First-principles data

rev-vdW-DF2 gives Si3H8 adsorbed on Si-terminated tetragonal WSi2(112) precovered with 4.0 N(CH3)2 per nm² (1.24 nm² cell) a longest Si-H bond length within the adsorbate of 1.50 Å and a Si-Si bond length within the adsorbate of 2.35 Å.
rev-vdW-DF2 gives adsorbed Si2H6 on the Si-terminated CoSi2(111) slab with a preadsorbed iPr-amd coverage of 1.3 nm⁻² (1.49 nm² cell, iPr-amd: N,N'-diisopropylacetamidinate) a longest Si-H bond length within the adsorbate of 1.50 Å and a Si-Si bond length within the adsorbate of 2.35 Å.
rev-vdW-DF2 gives SiH4* on TaSi2(10-12) (Si-terminated) with 15.7 F per nm² pre-adsorbed (surface cell area 1.53 nm²) (remark: the surface itself rearranges; the layer rearranges into a lower form than its reference; an adsorbed state may be short-lived; it may split as it lands; the layer has a lower arrangement that the search missed; the search may have missed a lower arrangement of the layer; may include a further rebuilding of the surface) a longest Si-H bond length within the adsorbate of 1.52 Å.